Relaxed structures from a DFT study of interstitial O near the interface of amorphous Al2O3 on monolayer MoS2

They can include metastable forms and reference structures, such as a clean host or a free molecule. Learned potentials proposed many of the starting structures, and made any amorphous part.

A periodic cell (Al60H8Mo16O95S32, charge +1, net moment 1 μB), relaxed in r2SCAN+rVV10:
211
Lattice="12.6898 0 0 0 10.9897 0 0 0 19.6064" pbc="T T T"
S 8.146 4.553 1.45
S 3.385 1.784 1.498
S 6.545 1.8 1.451
S 9.726 1.829 1.47
S 4.957 4.542 1.468
S 11.347 4.576 1.521
S 6.537 7.308 1.453
S 9.723 7.326 1.475
S 4.94 10.02 1.496
S 8.128 10.054 1.464
S 11.283 10.07 1.504
S 0.207 1.844 1.583
S 1.796 4.588 1.604
S 3.343 7.263 1.569
S 1.807 10.018 1.559
S 0.25 7.285 1.698
Mo 4.98 0.878 3.034
Mo 8.128 0.902 3.013
Mo 6.559 3.632 3.011
Mo 9.726 3.66 3.034
Mo 5.002 6.368 3.042
Mo 8.116 6.391 2.998
Mo 6.553 9.131 3.029
Mo 9.696 9.159 3.045
Mo 1.81 0.883 3.077
Mo 11.28 0.915 3.056
Mo 3.412 3.6 3.068
Mo 0.218 3.662 3.143
Mo 11.234 6.392 3.097
Mo 3.399 9.101 3.106
Mo 0.148 9.203 3.107
Mo 1.86 6.349 3.243
S 0.201 1.795 4.641
S 3.426 1.766 4.607
S 6.562 1.813 4.581
S 9.687 1.839 4.583
S 5.013 4.529 4.602
S 8.124 4.564 4.572
S 11.276 4.577 4.632
S 6.574 7.302 4.586
S 9.611 7.324 4.596
S 1.786 10.029 4.608
S 5.001 10.054 4.616
S 8.114 10.075 4.59
S 11.225 10.139 4.632
S 1.884 4.441 4.679
S 3.539 7.282 4.66
S 12.401 7.584 4.865
O 1.043 6.843 5.185
H 2.014 10.56 6.602
H 8.432 6.909 6.776
H 9.207 2.061 7.114
H 3.32 2.282 7.314
O 2.341 2.588 7.34
O 11.486 3.481 7.296
O 2.396 10.849 7.446
O 10.651 9.101 7.633
O 11.728 6.541 7.664
O 8.604 6.841 7.726
O 12.455 0.594 7.809
O 4.799 1.986 7.764
O 0.851 8.854 7.832
O 9.588 1.636 7.89
O 6.726 4.508 8.004
O 3.937 4.737 8.106
Al 12.093 4.859 8.11
O 1.159 5.299 8.066
Al 1.45 1.257 8.209
Al 11.411 2.019 8.211
Al 10.316 7.506 8.192
Al 12.103 9.835 8.21
Al 0.889 7.103 8.289
O 2.823 7.526 8.317
Al 5.333 3.553 8.405
O 4.638 9.835 8.441
Al 2.28 4.007 8.467
Al 2.637 9.331 8.474
Al 7.207 6.02 8.623
O 5.703 7.084 8.594
Al 5.246 0.561 8.694
Al 4.046 6.362 8.775
O 6.916 1.03 9.113
O 0.561 2.701 9.163
Al 8.631 1.369 9.392
Al 5.621 8.675 9.39
O 2.447 1.062 9.659
O 11.64 4.809 9.842
O 10.186 7.209 9.899
O 10.977 1.899 9.967
O 0.324 7.282 9.985
O 12.104 9.867 9.993
O 9.45 0.004 10.161
O 5.324 3.336 10.197
O 2.682 3.708 10.159
O 2.252 9.611 10.233
O 7.685 6.146 10.323
O 6.985 9.298 10.258
O 4.944 0.5 10.504
O 3.779 6.109 10.528
Al 1.662 2.325 10.64
O 8.096 2.531 10.641
Al 11.814 3.282 10.711
Al 11.298 0.246 10.816
Al 11.613 6.39 10.755
Al 6.28 1.876 10.871
O 4.742 8.515 10.91
Al 0.672 8.812 10.905
Al 3.212 0.109 10.96
Al 4.059 4.396 11.114
Al 8.323 10.071 11.099
Al 9.009 7.124 11.327
O 0.264 0.851 11.386
Al 3.511 7.501 11.65
O 0.546 3.192 11.829
Al 6.908 5.577 11.796
Al 5.716 9.901 11.77
O 9.255 8.807 11.867
O 7.137 0.138 12.007
O 10.608 3.527 12.046
O 2.682 1.627 12.145
Al 8.898 3.093 12.077
O 10.32 6.215 12.102
O 1.849 7.89 12.135
O 12.649 5.667 12.242
O 5.388 4.922 12.292
O 12.139 8.386 12.307
O 3.993 10.311 12.436
O 10.723 10.803 12.503
O 5.944 2.242 12.636
O 2.94 4.341 12.643
O 7.773 4.285 12.702
O 7.809 6.768 12.749
Al 0.837 1.49 12.92
Al 1.071 4.392 13.09
Al 11.009 4.933 13.108
Al 0.547 7.135 13.131
Al 10.647 9.085 13.05
O 8.892 1.774 13.216
O 6.283 8.983 13.217
O 4.088 7.084 13.337
Al 7.154 1.212 13.637
Al 3.279 2.668 13.621
Al 10.391 1.02 13.714
Al 6.156 3.784 13.699
O 1.491 10.979 13.811
Al 3.228 10.782 13.89
Al 3.453 5.552 14.033
O 12.076 1.514 14.083
O 1.545 2.82 14.134
Al 8.168 5.713 14.125
O 1.628 5.84 14.149
Al 4.983 8.35 14.193
O 12.249 4.32 14.305
O 9.706 4.803 14.327
O 4.404 3.85 14.495
O 9.544 8.612 14.49
O 3.812 1.258 14.676
O 12.177 7.124 14.66
O 6.945 2.586 14.839
O 6.617 5.224 14.827
Al 7.559 9.105 14.777
O 7.022 10.871 14.822
O 11.789 9.715 14.898
O 3.719 9.448 14.955
Al 0.321 10.928 15.108
O 9.853 0.399 15.223
Al 12.662 2.808 15.383
O 6.098 8.205 15.529
Al 0.134 5.62 15.662
O 8.521 6.553 15.745
O 3.708 5.827 15.841
Al 10.187 7.109 15.778
Al 9.986 4.328 16.046
Al 12.613 8.347 15.987
Al 10.103 9.771 16.039
O 10.875 2.796 16.225
O 0.572 1.274 16.262
Al 4.506 4.297 16.259
O 1.197 9.622 16.265
Al 4.156 1.406 16.427
O 11.085 5.656 16.407
O 0.751 4.093 16.476
Al 2.944 9.494 16.536
O 8.322 9.591 16.451
Al 7.101 2.727 16.604
Al 7.169 5.487 16.617
O 1.046 6.983 16.621
Al 9.922 1.376 16.682
Al 7.144 10.98 16.664
O 3.432 2.984 16.841
O 8.416 4.108 16.798
O 10.978 8.328 16.782
O 5.809 1.284 16.907
O 5.986 4.06 17.077
Al 2.71 6.584 17.137
O 3.082 0.172 17.231
O 8.237 1.412 17.158
Al 5.647 8.05 17.22
O 3.71 8.113 17.356
O 10.645 10.973 17.494
Al 2.038 3.796 17.62
Al 1.422 0.754 17.685
O 6.4 6.622 17.716
O 6.029 9.761 17.725
H 11.423 10.879 18.073
O 2.669 5.262 18.245
H 5.455 10.23 18.341
O 1.57 2.338 18.568
H 0.485 9.891 18.839
O 0.402 10.843 18.756
H 0.965 2.372 19.331

A periodic cell (Al60H8Mo16O95S32), relaxed in r2SCAN+rVV10:
211
Lattice="12.6898 0 0 0 10.9897 0 0 0 19.6064" pbc="T T T"
S 4.285 1.122 1.52
S 7.476 1.125 1.514
S 10.648 1.128 1.539
S 2.715 3.868 1.515
S 5.884 3.85 1.486
S 9.063 3.867 1.516
S 12.23 3.882 1.532
S 1.099 6.649 1.514
S 4.29 6.626 1.499
S 7.489 6.628 1.483
S 10.64 6.632 1.519
S 2.677 9.391 1.514
S 5.896 9.387 1.489
S 9.065 9.379 1.514
S 1.12 1.12 1.597
S 12.212 9.365 1.571
Mo 5.907 5.689 3.03
Mo 4.3 8.489 3.038
Mo 7.469 8.46 3.05
Mo 2.715 0.21 3.103
Mo 5.886 0.213 3.069
Mo 9.053 0.213 3.085
Mo 12.213 0.212 3.116
Mo 1.139 2.976 3.096
Mo 4.302 2.962 3.07
Mo 7.465 2.959 3.066
Mo 10.644 2.962 3.091
Mo 2.684 5.706 3.05
Mo 9.057 5.706 3.062
Mo 12.226 5.723 3.082
Mo 1.119 8.455 3.099
Mo 10.623 8.451 3.096
S 4.308 6.636 4.502
S 4.308 1.134 4.638
S 7.461 1.133 4.635
S 2.731 3.904 4.63
S 5.883 3.885 4.622
S 9.047 3.877 4.633
S 12.238 3.89 4.634
S 1.127 6.623 4.649
S 7.458 6.624 4.598
S 10.622 6.617 4.638
S 2.728 9.354 4.641
S 5.883 9.367 4.617
S 9.031 9.368 4.64
S 1.119 1.145 4.651
S 10.625 1.138 4.66
S 12.211 9.361 4.665
O 4.342 6.678 5.976
H 1.724 10.739 6.591
H 8.169 6.998 6.782
H 8.917 2.374 7.168
H 3.036 2.458 7.319
O 11.141 3.699 7.343
O 2.104 0.025 7.433
O 2.059 2.757 7.358
O 10.366 9.295 7.639
O 11.473 6.749 7.718
O 8.348 7.006 7.737
O 12.164 0.787 7.819
O 4.526 2.164 7.783
O 9.283 1.839 7.88
O 0.57 9.039 7.873
O 6.463 4.677 8.051
O 3.656 4.887 8.145
Al 11.806 5.057 8.135
O 0.879 5.476 8.075
Al 1.162 1.43 8.209
Al 11.112 2.213 8.213
Al 10.041 7.711 8.206
Al 11.811 10.019 8.216
Al 0.598 7.286 8.32
O 2.534 7.703 8.335
Al 5.057 3.729 8.424
Al 1.995 4.177 8.487
Al 2.348 9.503 8.476
O 4.356 10.017 8.451
Al 6.94 6.203 8.636
O 5.44 7.261 8.63
Al 4.968 0.738 8.705
Al 3.777 6.538 8.734
O 6.633 1.212 9.135
O 0.277 2.889 9.17
Al 8.349 1.562 9.395
Al 5.338 8.854 9.401
O 2.159 1.237 9.661
O 11.362 5.004 9.869
O 9.907 7.41 9.918
O 10.691 2.089 9.975
O 0.051 7.465 10.021
O 11.824 10.053 10.003
O 9.169 0.196 10.16
O 5.038 3.511 10.217
O 2.388 3.883 10.182
O 1.978 9.79 10.244
O 7.417 6.337 10.339
O 6.7 9.489 10.267
O 4.66 0.676 10.516
O 3.499 6.297 10.514
Al 1.366 2.496 10.648
O 7.814 2.725 10.646
Al 11.534 3.47 10.718
Al 11.028 0.437 10.818
Al 11.328 6.585 10.771
Al 5.999 2.059 10.881
O 4.462 8.704 10.924
Al 0.389 9.008 10.914
Al 2.926 0.288 10.964
Al 3.771 4.588 11.11
Al 8.042 10.266 11.1
Al 8.727 7.321 11.339
O 12.68 1.048 11.389
Al 3.223 7.684 11.639
O 0.261 3.387 11.843
Al 6.622 5.774 11.802
Al 5.431 10.098 11.768
O 8.97 9.006 11.88
O 6.855 0.337 12.009
Al 8.614 3.289 12.079
O 10.324 3.719 12.055
O 10.033 6.41 12.121
O 2.401 1.817 12.155
O 1.568 8.082 12.151
O 5.102 5.114 12.296
O 12.36 5.862 12.261
O 11.857 8.586 12.326
O 3.709 10.501 12.446
O 10.441 0.014 12.504
O 5.658 2.433 12.646
O 2.653 4.541 12.653
O 7.488 4.48 12.707
O 7.521 6.964 12.76
Al 0.546 1.69 12.925
Al 0.784 4.588 13.098
Al 10.724 5.123 13.118
Al 0.26 7.331 13.144
Al 10.365 9.287 13.064
O 8.605 1.972 13.219
O 6.002 9.181 13.216
O 3.802 7.277 13.339
Al 6.87 1.409 13.641
Al 2.99 2.864 13.624
Al 10.104 1.217 13.716
Al 5.868 3.978 13.703
O 1.201 0.188 13.808
Al 2.939 10.983 13.892
Al 3.163 5.75 14.039
O 11.786 1.713 14.088
O 1.259 3.015 14.144
Al 7.881 5.903 14.131
O 1.338 6.035 14.162
Al 4.694 8.552 14.184
O 11.96 4.51 14.317
O 9.418 4.99 14.337
O 4.116 4.042 14.502
O 9.248 8.805 14.493
O 3.519 1.456 14.685
O 11.878 7.312 14.671
O 6.725 0.078 14.821
O 6.661 2.783 14.844
O 6.329 5.417 14.831
Al 7.265 9.299 14.772
O 11.486 9.911 14.898
O 3.447 9.657 14.96
Al 0.041 0.114 15.111
O 9.552 0.592 15.218
Al 12.373 2.994 15.389
O 5.806 8.392 15.522
Al 12.53 5.808 15.671
O 8.234 6.744 15.749
O 3.412 6.017 15.848
Al 9.902 7.296 15.776
Al 12.319 8.535 15.999
Al 9.804 9.962 16.04
Al 9.694 4.515 16.057
O 10.582 2.982 16.235
O 0.926 9.785 16.196
O 0.281 1.455 16.267
Al 4.211 4.488 16.265
Al 3.858 1.598 16.436
O 10.793 5.842 16.418
O 8.02 9.785 16.449
O 0.458 4.28 16.483
Al 2.654 9.689 16.532
Al 6.809 2.923 16.609
Al 6.877 5.684 16.621
O 0.744 7.165 16.635
Al 6.846 0.187 16.659
Al 9.63 1.558 16.686
O 8.123 4.303 16.807
O 10.681 8.517 16.782
O 5.514 1.486 16.907
O 3.136 3.176 16.854
O 5.693 4.257 17.079
Al 2.411 6.778 17.143
O 2.777 0.367 17.24
O 7.943 1.605 17.156
Al 5.348 8.243 17.212
O 3.414 8.303 17.35
O 10.339 0.157 17.488
Al 1.744 3.995 17.629
Al 1.12 0.955 17.706
O 6.105 6.821 17.715
O 5.711 9.964 17.695
H 11.135 0.026 18.044
O 2.37 5.46 18.253
H 5.171 10.429 18.343
O 1.25 2.546 18.576
O 0.059 10.97 18.635
H 0.236 10.19 19.163
H 0.667 2.644 19.341

A periodic cell (Al60H8Mo16O95S32), relaxed in r2SCAN+rVV10:
211
Lattice="12.6898 0 0 0 10.9897 0 0 0 19.6064" pbc="T T T"
S 7.711 6.173 1.442
S 9.292 8.953 1.435
S 1.373 0.723 1.539
S 4.509 0.672 1.523
S 7.673 0.667 1.48
S 10.864 0.711 1.488
S 6.114 3.416 1.46
S 9.293 3.427 1.457
S 2.97 3.494 1.517
S 12.448 3.483 1.516
S 1.376 6.236 1.545
S 4.542 6.223 1.537
S 10.898 6.192 1.463
S 6.081 8.912 1.529
S 12.472 8.957 1.493
S 2.985 8.924 1.724
Mo 7.706 2.513 3.017
Mo 10.865 2.535 3.045
Mo 6.146 5.233 3.026
Mo 9.303 5.265 3.005
Mo 7.742 8.016 3.003
Mo 10.854 8.033 3.009
Mo 9.282 10.767 3.027
Mo 4.548 2.522 3.054
Mo 1.357 2.582 3.053
Mo 2.966 5.305 3.1
Mo 12.467 5.304 3.066
Mo 1.276 8.042 3.129
Mo 2.906 10.844 3.136
Mo 6.114 10.753 3.082
Mo 12.435 10.794 3.051
Mo 4.633 7.963 3.208
S 7.717 0.7 4.601
S 10.842 0.709 4.603
S 1.278 0.805 4.612
S 6.148 3.415 4.596
S 9.278 3.447 4.58
S 2.97 3.454 4.609
S 12.45 3.47 4.608
S 4.633 6.066 4.644
S 7.738 6.176 4.559
S 10.85 6.203 4.579
S 6.277 8.925 4.627
S 9.294 8.934 4.574
S 12.339 8.961 4.625
S 4.544 0.706 4.652
S 1.354 6.205 4.664
S 2.46 9.22 4.901
O 3.794 8.444 5.125
H 1.679 10.907 6.636
H 8.17 6.983 6.777
H 8.801 2.422 7.118
H 2.93 2.604 7.331
O 11.089 3.836 7.327
O 1.955 2.905 7.382
O 2.024 0.181 7.499
O 11.389 6.894 7.726
O 8.279 7.12 7.733
O 10.287 9.444 7.664
O 12.081 0.934 7.838
O 4.434 2.314 7.791
O 9.194 1.962 7.867
O 0.488 9.183 7.903
O 6.368 4.833 8.025
O 3.574 5.059 8.124
Al 11.723 5.198 8.139
O 0.795 5.627 8.094
Al 11.005 2.351 8.195
Al 9.96 7.855 8.22
Al 11.731 10.165 8.242
Al 1.069 1.581 8.252
Al 0.506 7.432 8.34
O 2.459 7.846 8.343
Al 4.971 3.879 8.42
Al 1.916 4.334 8.495
Al 2.262 9.647 8.505
O 4.282 10.161 8.462
Al 6.859 6.345 8.637
O 5.351 7.405 8.615
Al 4.886 0.886 8.706
Al 3.69 6.687 8.785
O 6.557 1.356 9.131
O 0.196 3.043 9.215
Al 8.276 1.695 9.4
Al 5.264 8.999 9.403
O 2.075 1.388 9.693
O 11.281 5.134 9.874
O 9.826 7.542 9.929
O 10.589 2.227 9.955
O 12.66 7.601 10.042
O 11.746 10.193 10.028
O 9.088 0.326 10.171
O 4.973 3.67 10.216
O 2.333 4.035 10.183
O 7.327 6.474 10.342
O 6.628 9.62 10.275
O 1.9 9.932 10.272
O 4.585 0.831 10.518
O 3.424 6.436 10.545
Al 1.311 2.66 10.673
O 7.74 2.855 10.652
Al 11.48 3.583 10.706
Al 10.936 0.578 10.829
Al 11.248 6.708 10.783
Al 5.923 2.204 10.88
O 4.388 8.837 10.927
Al 0.306 9.143 10.938
Al 2.857 0.435 10.979
Al 3.706 4.725 11.135
Al 7.969 10.393 11.115
O 12.568 1.21 11.403
Al 8.652 7.448 11.352
Al 3.148 7.83 11.664
Al 6.552 5.898 11.812
Al 5.362 10.221 11.784
O 0.199 3.535 11.858
O 8.895 9.132 11.893
O 6.782 0.457 12.024
Al 8.55 3.414 12.084
O 10.265 3.831 12.056
O 9.954 6.524 12.126
O 2.327 1.954 12.167
O 1.491 8.218 12.173
O 5.032 5.245 12.315
O 12.284 5.993 12.279
O 11.78 8.715 12.348
O 3.644 10.638 12.45
O 10.357 0.142 12.517
O 5.59 2.563 12.648
O 7.421 4.604 12.711
O 2.584 4.667 12.667
O 7.452 7.087 12.77
Al 0.466 1.825 12.935
Al 0.714 4.719 13.12
Al 10.657 5.237 13.123
Al 10.288 9.419 13.082
O 8.532 2.099 13.227
Al 0.184 7.458 13.164
O 5.931 9.299 13.228
O 3.732 7.405 13.351
Al 6.798 1.531 13.649
Al 2.918 2.986 13.644
Al 10.029 1.346 13.731
Al 5.799 4.101 13.716
O 1.127 0.312 13.8
Al 2.865 0.109 13.899
Al 3.098 5.874 14.049
O 11.712 1.837 14.102
Al 7.817 6.022 14.138
O 1.187 3.139 14.162
O 1.271 6.163 14.177
Al 4.633 8.667 14.204
O 11.892 4.632 14.334
O 9.351 5.103 14.343
O 4.048 4.162 14.515
O 9.17 8.931 14.506
O 3.448 1.57 14.691
O 11.806 7.429 14.693
O 6.657 0.199 14.833
O 6.265 5.538 14.838
Al 7.201 9.422 14.788
O 6.587 2.902 14.853
O 11.408 10.031 14.91
O 3.383 9.773 14.963
Al 12.663 0.226 15.11
O 9.478 0.715 15.231
Al 12.3 3.106 15.407
O 5.743 8.516 15.542
Al 12.455 5.92 15.696
O 8.17 6.859 15.757
Al 9.835 7.413 15.793
O 3.352 6.14 15.851
Al 12.25 8.65 16.017
Al 9.622 4.631 16.066
Al 9.733 10.084 16.055
O 10.511 3.098 16.249
O 0.867 9.887 16.172
O 0.21 1.557 16.277
Al 4.132 4.604 16.284
Al 3.788 1.7 16.442
O 10.72 5.957 16.435
O 0.383 4.387 16.506
Al 2.589 9.792 16.534
O 7.95 9.906 16.465
Al 6.735 3.04 16.619
Al 6.807 5.8 16.63
Al 6.775 0.304 16.676
Al 9.556 1.677 16.702
O 0.673 7.273 16.661
O 3.067 3.277 16.849
O 8.05 4.418 16.814
O 10.61 8.637 16.796
O 5.443 1.598 16.917
O 5.621 4.375 17.087
O 2.708 0.465 17.241
O 7.869 1.725 17.172
Al 2.347 6.882 17.152
Al 5.286 8.36 17.234
O 3.348 8.411 17.358
O 10.258 0.273 17.505
Al 1.68 4.078 17.636
Al 1.048 1.04 17.714
O 6.045 6.937 17.728
O 5.648 10.078 17.727
H 11.063 0.125 18.046
O 2.335 5.54 18.237
H 5.107 10.542 18.376
O 12.666 0.029 18.596
O 1.207 2.618 18.584
H 0.16 10.285 19.186
H 0.616 2.743 19.349

A periodic cell (Al60H8Mo16O95S32, charge -1, net moment 1 μB), relaxed in r2SCAN+rVV10:
211
Lattice="12.6898 0 0 0 10.9897 0 0 0 19.6064" pbc="T T T"
S 3.897 1.566 1.542
S 5.483 4.305 1.542
S 0.73 7.055 1.473
S 3.916 7.058 1.514
S 7.077 7.058 1.547
S 2.303 9.806 1.548
S 5.486 9.81 1.545
S 0.689 1.564 1.635
S 7.07 1.561 1.558
S 10.238 1.555 1.568
S 2.298 4.29 1.555
S 8.655 4.304 1.556
S 11.826 4.32 1.56
S 10.234 7.06 1.56
S 8.656 9.804 1.56
S 11.782 9.793 1.587
Mo 5.476 0.648 3.109
Mo 8.65 0.642 3.121
Mo 11.807 0.638 3.143
Mo 2.322 0.666 3.114
Mo 0.718 3.413 3.139
Mo 3.898 3.392 3.107
Mo 7.064 3.395 3.113
Mo 10.231 3.39 3.121
Mo 5.487 6.137 3.094
Mo 8.645 6.129 3.111
Mo 2.308 6.153 3.064
Mo 11.868 6.179 3.104
Mo 0.709 8.836 3.096
Mo 3.905 8.877 3.086
Mo 7.068 8.892 3.108
Mo 10.222 8.879 3.135
S 0.777 7.056 4.627
S 3.899 7.051 4.643
S 2.306 9.782 4.623
S 0.717 1.565 4.685
S 3.898 1.565 4.668
S 7.058 1.564 4.676
S 10.234 1.565 4.682
S 2.319 4.34 4.661
S 5.476 4.312 4.665
S 8.649 4.306 4.678
S 11.823 4.348 4.657
S 10.228 7.048 4.681
S 7.06 7.057 4.66
S 5.471 9.8 4.659
S 8.64 9.801 4.688
S 11.824 9.785 4.69
O 1.035 7.045 6.106
H 1.912 10.724 6.593
H 8.233 7.048 6.772
H 8.742 1.64 6.947
H 3.122 2.33 7.334
O 11.291 3.513 7.303
O 2.161 2.662 7.383
O 2.172 10.97 7.492
O 11.528 6.519 7.702
O 8.44 6.942 7.714
O 10.474 9.144 7.679
O 12.21 0.678 7.809
O 9.252 1.573 7.758
O 4.657 2.097 7.795
O 0.655 8.969 7.919
Al 11.011 2.005 8.025
O 6.608 4.604 8
O 3.833 4.862 8.05
O 0.986 5.322 8.113
Al 0.662 7.151 8.102
Al 11.934 4.84 8.176
Al 10.16 7.538 8.187
Al 11.898 9.913 8.241
Al 1.191 1.371 8.259
O 2.681 7.64 8.304
Al 5.214 3.662 8.394
Al 2.203 4.134 8.411
O 4.511 9.965 8.406
Al 2.388 9.412 8.468
Al 7.062 6.124 8.607
O 5.565 7.191 8.569
Al 5.119 0.663 8.689
Al 3.903 6.485 8.736
O 6.778 1.141 9.149
O 0.401 2.769 9.262
Al 5.447 8.785 9.348
Al 8.528 1.472 9.416
O 2.22 1.145 9.7
O 10.594 1.962 9.778
O 11.483 4.744 9.897
O 10.038 7.212 9.894
O 0.141 7.312 9.921
O 11.938 9.976 10.036
O 2.64 3.84 10.097
O 9.243 0.028 10.169
O 5.232 3.47 10.197
O 6.797 9.389 10.25
O 2.07 9.695 10.245
O 7.526 6.229 10.316
O 4.776 0.61 10.494
O 3.678 6.214 10.503
Al 1.625 2.536 10.626
O 7.957 2.617 10.662
Al 11.741 3.093 10.664
Al 11.475 6.35 10.704
Al 10.995 0.297 10.79
Al 0.48 8.825 10.848
Al 3.049 0.183 10.934
Al 6.151 1.975 10.854
O 4.556 8.633 10.866
Al 3.972 4.521 11.105
Al 8.131 10.108 11.117
Al 8.887 7.148 11.308
O 12.414 1.221 11.392
Al 3.346 7.601 11.608
Al 5.542 9.997 11.733
O 0.504 3.345 11.822
Al 6.781 5.65 11.792
O 9.096 8.838 11.836
O 6.973 0.217 12.004
O 2.506 1.717 12.117
Al 8.787 3.158 12.084
O 10.525 3.465 12.058
O 10.165 6.191 12.076
O 1.679 7.939 12.097
O 5.26 5.026 12.315
O 12.504 5.747 12.252
O 11.98 8.466 12.312
O 3.829 10.403 12.412
O 10.493 10.851 12.516
O 5.787 2.328 12.624
O 2.828 4.434 12.624
O 7.645 4.35 12.69
O 7.69 6.827 12.749
Al 0.624 1.652 12.866
Al 10.472 9.142 13.024
Al 0.954 4.504 13.092
Al 10.896 4.923 13.068
Al 0.38 7.218 13.12
O 8.729 1.84 13.222
O 6.139 9.063 13.165
O 3.939 7.188 13.297
Al 7 1.284 13.62
Al 3.131 2.753 13.607
O 1.297 0.094 13.696
Al 10.24 1.101 13.711
Al 6.017 3.857 13.697
Al 3.039 10.868 13.85
Al 3.337 5.648 14.004
O 11.923 1.6 14.102
O 1.409 2.911 14.134
Al 8.064 5.748 14.101
O 1.505 5.934 14.143
Al 4.846 8.447 14.15
O 12.129 4.394 14.311
O 9.586 4.804 14.304
O 4.267 3.926 14.487
O 9.394 8.683 14.466
O 3.648 1.331 14.645
O 12.029 7.202 14.666
O 6.795 2.652 14.828
O 6.503 5.289 14.81
Al 7.431 9.176 14.752
O 6.88 10.937 14.802
O 3.595 9.549 14.909
O 11.632 9.807 14.91
Al 0.187 0.019 15.058
O 9.71 0.487 15.229
Al 12.539 2.879 15.393
O 5.964 8.281 15.485
Al 0 5.693 15.663
O 8.424 6.594 15.713
O 3.601 5.93 15.8
Al 10.082 7.172 15.753
Al 9.858 4.386 16.038
Al 12.484 8.435 15.984
Al 9.977 9.847 16.023
O 1.109 9.671 16.109
O 0.464 1.331 16.245
O 10.755 2.863 16.253
Al 4.36 4.386 16.256
Al 4.025 1.479 16.393
O 10.956 5.714 16.397
O 8.189 9.66 16.426
O 0.625 4.167 16.482
Al 2.824 9.574 16.492
Al 7.012 0.059 16.643
Al 6.963 2.792 16.593
Al 7.044 5.549 16.59
O 0.911 7.054 16.617
Al 9.799 1.44 16.701
O 3.299 3.054 16.807
O 8.283 4.166 16.781
O 10.841 8.395 16.767
O 5.677 1.356 16.878
O 5.851 4.133 17.053
Al 2.586 6.67 17.099
O 2.962 0.241 17.191
O 8.102 1.479 17.152
Al 5.516 8.119 17.18
O 3.586 8.193 17.308
O 10.522 0.035 17.486
Al 1.921 3.867 17.618
Al 1.317 0.832 17.675
O 6.275 6.696 17.666
O 5.891 9.829 17.68
H 11.282 10.86 18.075
O 2.6 5.332 18.18
H 5.392 10.261 18.382
O 1.477 2.405 18.547
O 0.327 10.79 18.615
H 0.607 10.165 19.286
H 1.071 2.382 19.436
